First-principles data

DFT (r2SCAN) run on SrCaAg2 (P4/mmm) finished: n(Ag 4d) per atom summed over filled states = 9.9, DOS-weighted average of E − E_F over occupied Ag 4d states = -5.02 eV